DFT results

Compound, Case, Functional, Remark, Result
"metal–insulator–metal stack of o-Hf0.5Zr0.5O2 and two W(001) contacts, enriched in oxygen by 6.0 atoms per nm²", O atom (bonded to 2 Zr at 2.00 to 2.20 Å and 1 W at 2.23 Å; 2.0 Å into the orthorhombic Hf0.5Zr0.5O2 from the electrode's outer plane that the polarization points towards) in a stack, PBEsol ΔSCF on r²SCAN geometries, "atoms' shifts narrowly missed their lab check; one small model of the interface; the stack has a lower, rebuilt form; the shift's zero is unsure by a few tenths of an eV", "O 1s BE shift (vs. mean line in orthorhombic Hf0.5Zr0.5O2, 3–5.5 Å from the metal) -0.52 eV; initial-state part of the O 1s shift (relative to the mean line 3 to 5.5 Å from the metal in the orthorhombic Hf0.5Zr0.5O2) 0.00 eV; final-state (screening) part of the O 1s shift (relative to the mean line 3 to 5.5 Å from the metal in the orthorhombic Hf0.5Zr0.5O2) -0.52 eV"
InGaZnO4 with an amorphous structure, "O atom (of a hydroxyl; neighbours In at 2.23 Å (which has 5 O), In at 2.28 Å (6 O), In at 2.52 Å (6 O); H at 0.974 Å; 0.97 Å from the defect) at interstitial H (charge +1; as a hydroxyl; nearest metals In at 2.4 Å, In at 2.6 Å, Ga at 2.9 Å, In at 3.0 Å and Ga at 3.1 Å)", LAK ΔSCF on r²SCAN geometries, "a learned potential made the glass; without the cell's charged background, about 0.2 eV higher per unit of positive charge", O 1s core-level shift (CLS) from the mean O binding energy in the pristine film 1.61 eV
SiO2 on Si(001) under 1.5% biaxial tension, O atom (bonded to 2 Si at 1.61 to 1.64 Å with an angle of 165°; 1.6 Å from the defect's centre; 0.3 Å into the amorphous SiO2 from the interface) at a Si dangling bond (backed by two Si and one O) (charge 0; spin moment 1 μB; 0.8 Å into the Si from the interface) in a stack, r²SCAN ΔSCF on HSE06 geometries, atoms' shifts narrowly missed their lab check; one small model of the interface; the mean of any spin-split line, "O 1s BE shift (reference: mean peak position inside the amorphous SiO2, defect absent) -1.08 eV"
4H-SiC(0001) slab with one H atom bonded to each top-layer Si atom, "O atom (bonded to C and Si of the surface) of adsorbed atomic O, adsorbed at an areal density of 1.02/nm²", HSE06 ΔSCF on r²SCAN+rVV10 geometries, "not checked against measurements; at best metastable, as a reacted form is lower; a bond of the surface opens", O 1s CLS relative to O coordinated to 2 H in an isolated H2O molecule -3.18 eV
amorphous In-Ga-Zn-O (In:Ga:Zn = 10:1:1), "O atom (neighbours Zn at 2.01 Å (which has 5 O), In at 2.12 Å (5 O), In at 2.19 Å (6 O), In at 2.24 Å (6 O); 2.55 Å from the defect) at an O vacancy holding one H (charge +1; as H on metal; the missing O was bonded to 4 In; nearest metals In at 2.0 Å, In at 2.3 Å, In at 2.6 Å, In at 2.7 Å and Ga at 3.4 Å)", r²SCAN ΔSCF, "not checked against measurements; a learned potential made the glass; without the cell's charged background, about 0.2 eV higher per unit of positive charge", O 1s core-level shift (CLS) from the mean O binding energy in the pristine film -0.11 eV
amorphous In-Ga-Zn-O (In:Ga:Zn = 1:3:2), "O atom (of a hydroxyl; neighbours Zn at 2.03 Å (which has 5 O), In at 2.11 Å (6 O), Zn at 2.23 Å (6 O); H at 0.967 Å; 0.97 Å from the defect) at interstitial H (charge +1; as a hydroxyl; nearest metals Zn at 2.4 Å, In at 2.4 Å, Zn at 2.5 Å, Zn at 2.7 Å and Zn at 2.7 Å)", LAK ΔSCF on r²SCAN geometries, "a learned potential made the glass; without the cell's charged background, about 0.2 eV higher per unit of positive charge", O 1s core-level shift (CLS) from the mean O binding energy in the pristine film 1.54 eV
amorphous Al2O3/amorphous InGaZn4O7 heterostructure, O atom (bonded to 3 Al at 1.80 to 1.90 Å; 1.9 Å from the defect's centre; 3.8 Å into the amorphous Al2O3 from the interface) at an O vacancy (charge +2; 5.1 Å into the amorphous Al2O3 from the interface) in a stack, HSE06 ΔSCF, atoms' shifts narrowly missed their lab check; one small model of the interface; includes a wider rearrangement of the stack; includes this model's interface dipole, "O 1s BE shift (reference: mean peak position inside the amorphous InGaZn4O7, defect absent) 2.55 eV"
amorphous In-Ga-Zn-O (In:Ga:Zn = 1:1:4), "O atom (neighbours Ga at 1.86 Å (which has 4 O), Zn at 1.90 Å (4 O), Zn at 1.96 Å (4 O), Zn at 2.09 Å (5 O)), quenched structure 1, no defects", LAK ΔSCF on r²SCAN geometries, not checked against measurements; a learned potential made the glass, O 1s core-level shift (CLS) from the mean O binding energy in the pristine film 0.11 eV
amorphous Al2O3/amorphous SiO2 heterostructure, O atom (bonded to 2 Si at 1.67 to 1.81 Å and 1 Al at 1.89 Å; 4.6 Å from the defect's centre; 0.5 Å into the amorphous Al2O3 from the interface) at an O vacancy (charge +2; 1.7 Å into the amorphous SiO2 from the interface) in a stack, PBEsol ΔSCF on HSE06 geometries, atoms' shifts narrowly missed their lab check; one small model of the interface; atoms move off their sites; not converged with the cell's size, O 1s core-level shift (CLS) referenced to the same atom in the defect-free cell 3.64 eV; contribution of initial-state effects to the oxygen 1s XPS shift compared with the same atom without the defect 3.77 eV; final-state (screening) contribution to the O 1s binding energy shift relative to the same atom in the defect-free structure -0.13 eV
amorphous In-Ga-Zn oxide (In:Ga:Zn = 2:1:2), "O atom (of a hydroxyl; neighbours Zn at 1.96 Å (which has 4 O), Zn at 2.28 Å (5 O), In at 2.53 Å (6 O); H at 0.968 Å; 0.97 Å from the defect) at interstitial H (charge -1; as a hydroxyl; nearest metals Zn at 2.5 Å, In at 2.6 Å, Ga at 2.6 Å, Zn at 2.6 Å and Zn at 2.7 Å)", HSE06 ΔSCF on r²SCAN geometries, "a learned potential made the glass; it may ionize in a larger cell; metals trap two of the electrons, and in HSE06 such forms are almost never as stable as charge +1; without the cell's charged background, about 0.2 eV higher per unit of positive charge", O 1s core-level shift (CLS) from the mean O binding energy in the pristine film 0.43 eV
4H-SiC substrate with its polar faces covered by nitrided SiO2, O atom (bonded to 2 Si at 1.61 to 1.62 Å with an angle of 144°; 4.7 Å from the defect's centre; 3.2 Å into the amorphous SiO2 from the interface at the Si face (0001) of 4H-SiC) at an O vacancy (charge 0; 5.4 Å into the amorphous SiO2 from the interface at the Si face (0001) of 4H-SiC) in a stack, r²SCAN ΔSCF on HSE06 geometries, atoms' shifts narrowly missed their lab check; one small model of the interface, O 1s core-level shift (CLS) referenced to the same atom in the defect-free cell 0.00 eV
amorphous Ga-Zn-O with Ga:Zn = 1:5, "O atom (neighbours Zn at 1.86 Å (which has 4 O), Zn at 1.90 Å (4 O), Zn at 1.93 Å (4 O); 2.78 Å from the defect) at an O vacancy holding one H (charge -1; as H on metal; the missing O was bonded to 4 Zn; nearest metals Zn at 1.8 Å, Zn at 1.8 Å, Zn at 2.2 Å, Zn at 2.7 Å and Zn at 3.3 Å)", HSE06 ΔSCF on r²SCAN geometries, "not checked against measurements; a learned potential made the glass; metals trap two of the electrons, and in HSE06 such forms are almost never as stable as charge +1; without the cell's charged background, about 0.2 eV higher per unit of positive charge", O 1s core-level shift (CLS) from the mean O binding energy in the pristine film -0.64 eV
amorphous In-Ga-Zn-O (In:Ga:Zn = 2:1:1), "O atom (neighbours Ga at 1.83 Å (which has 4 O), Ga at 1.92 Å (4 O), Zn at 2.02 Å (4 O), Zn at 2.03 Å (4 O); 2.63 Å from the defect) at an O vacancy holding two H (charge 0; as two H on metals; the missing O was bonded to 2 Ga and 1 Zn; nearest metals Ga at 1.9 Å, Zn at 1.9 Å, Ga at 2.2 Å, Ga at 2.8 Å and In at 3.6 Å)", HSE06 ΔSCF on r²SCAN geometries, not checked against measurements; a learned potential made the glass; includes a lasting rearrangement of the glass, O 1s core-level shift (CLS) from the mean O binding energy in the pristine film 0.16 eV
(100)-oriented Si0.5Ge0.5 in the 2×1 dimer reconstruction with one chemisorbed H at every dimer atom, "O atom (in O3Ru; bonded to Ru; one of 2 alike) of reacted RuO4 (split into O3Ru (on Ge and Si) and O (on Si)), adsorbed at an areal density of 0.82/nm²", HSE06 ΔSCF on r²SCAN+rVV10 geometries, "not checked against measurements; one random arrangement of the alloy; other products may be lower; less sure, as electrons probably drifted into a level that the hole pulls down", ΔEB(O 1s) relative to Ru-bonded O in RuO4 gas -4.32 eV
"NiSi(010) (clean surface, Pnma indexing, b = shortest axis)", "O atom (bonded to H and C, and to Ni of the surface) of intact adsorbed acetic acid, adsorbed at an areal density of 0.89/nm²", r²SCAN ΔSCF on r²SCAN+rVV10 geometries, "not checked against measurements; the thin slab distorts; the surface is metastable, as it has a lower form; at best metastable, as a reacted form is lower", "O 1s BE shift (adsorbate-free surface WF added, ref. O bound to H and C in AcOH gas) -2.74 eV; initial-state part of the O 1s shift (relative to O bonded to H and C in gaseous AcOH, after adding the adsorbate-free surface's work function) 0.44 eV; final-state (screening) part of the O 1s shift (relative to O bonded to H and C in gaseous AcOH, after adding the adsorbate-free surface's work function) -3.18 eV"
amorphous In-Ga-Zn-O (In:Ga:Zn = 2:2:1), "O atom (of a hydroxyl; neighbours Ga at 1.93 Å (which has 5 O), In at 2.19 Å (6 O); H at 1.001 Å; 1.0 Å from the defect) at interstitial H (charge -1; as a hydroxyl; nearest metals Ga at 2.3 Å, In at 2.5 Å, In at 2.7 Å, In at 2.9 Å and Zn at 3.2 Å)", r²SCAN ΔSCF, "a learned potential made the glass; metals trap two of the electrons, and in HSE06 such forms are almost never as stable as charge +1; without the cell's charged background, about 0.2 eV higher per unit of positive charge", O 1s core-level shift (CLS) from the mean O binding energy in the pristine film 0.51 eV